DFT results

Ga<sub>4</sub>Au<sub>3</sub>RhCa<sub>2</sub> [P-4m2, #115] by DFT-r2SCAN → states at the Fermi level 0.33 per eV per atom
L21 GaTiCo<sub>2</sub> by DFT-r2SCAN → states at the Fermi level 0.26 per eV per atom
LaScPd4 [Cmcm] by DFT-r2SCAN → states at the Fermi level 0.35 per eV per atom
LaCoAsN [P4/nmm] by DFT-r2SCAN → states at the Fermi level 0.38 per eV per atom
ZnIr<sub>2</sub> [Cm, #8] by DFT-r2SCAN → states at the Fermi level 0.67 per eV per atom
Al<sub>3</sub>GaNi<sub>4</sub> [R3, #146] by DFT-r2SCAN → states at the Fermi level 0.29 per eV per atom
ZnLa<sub>4</sub>Si<sub>3</sub> [Pmm2, #25] by DFT-r2SCAN → states at the Fermi level 0.50 per eV per atom
Al<sub>2</sub>Zn<sub>3</sub>Ti<sub>4</sub> [C2/m, #12] by DFT-r2SCAN → states at the Fermi level 0.49 per eV per atom
Ba6NiAgAu2 [R3] by DFT-r2SCAN → states at the Fermi level 0.65 per eV per atom
ScY<sub>5</sub> [Cm, #8] by DFT-r2SCAN → states at the Fermi level 0.86 per eV per atom
InTaTiC [P-3m1, #164] by DFT-r2SCAN → states at the Fermi level 0.31 per eV per atom
Ir<sub>6</sub>Zr<sub>5</sub>Mg [Immm, #71] by DFT-r2SCAN → states at the Fermi level 0.62 per eV per atom
Ca2Pt4Ge3Sb [P-4m2] by DFT-r2SCAN → states at the Fermi level 0.39 per eV per atom
Pt<sub>2</sub>RuY<sub>3</sub> [Cmmm, #65] by DFT-r2SCAN → states at the Fermi level 0.49 per eV per atom
Zn<sub>2</sub>AuZr<sub>3</sub> [P4/mmm, #123] by DFT-r2SCAN → states at the Fermi level 0.72 per eV per atom
Ag<sub>6</sub>Mg<sub>2</sub>Sc [C2/c, #15] by DFT-r2SCAN → states at the Fermi level 0.40 per eV per atom